Computed values

cubic InTa3 (space group Pm-3n, #223) by HISS → D(E) averaged from about 0.4 eV below to about 0.4 eV above EF 0.993 states/eV per atom
cubic Co4MnTi (space group F-43m, #216), neutral antisite titanium on the manganese sublattice, 24-atom cell by DFT-PBEsol (remark: doubtful) → D(E) averaged from about 0.4 eV below to about 0.4 eV above EF 1.223 states/eV per atom, spin polarization around the Fermi energy -36.38 %, net μ_spin per cell 24.73 μ_B, largest on-site spin moment 3.337 μ_B
cubic Mn2RuSn (space group F-43m, #216) by DFT-PBEsol (remark: doubtful) → D(E) averaged from about 0.4 eV below to about 0.4 eV above EF 0.732 states/eV per atom, spin polarization around the Fermi energy 56.56 %, largest on-site spin moment 3.177 μ_B
tetragonal CNNb2Zr2 (space group P4mm, #99) by BEEF-vdW → D(E) averaged from about 0.4 eV below to about 0.4 eV above EF 0.735 states/eV per atom